At the r2SCAN on HSE06 geometries level, the vacancy–F complex (Va_Mg–F_O) in B1 magnesium oxide (charge 0, spin 1/2, about C4v symmetry, nucleus: O with 6 Mg at 2.08 to 2.14 Å, 2.94 Å from the atom with the most spin, mean of 4 alike) (remark: HSE06, which gave the structure, may spread the hole too far; in a test radical the isotropic part was over 25% off the all-electron value) shows an isotropic ¹⁷O hyperfine constant A_iso of -3.82 MHz and a ¹⁷O anisotropic HFCC A_aniso (A∥ = A_iso + 2A_aniso) of -5.93 MHz.

At the HSE06 hybrid DFT level, the Zr–C complex (Zr_Si–C_O) in α-quartz silica in P3_221, No. 154 (charge +1, spin 1/2, about C1 symmetry, nucleus: Si with 3 O at 1.60 to 1.72 Å and 1 C at 1.82 Å, 1.82 Å from the atom with the most spin) (remark: a lower, rearranged state exists) shows an integrated spin magnetization in the atom's Voronoi volume of 0.039 electrons, a PAW-sphere s spin population of the atom of -0.003 electrons, a spin-up minus spin-down p occupation in the atom's PAW sphere of 0.002 electrons and a d-orbital spin population in the atom's PAW sphere of 0.013 electrons.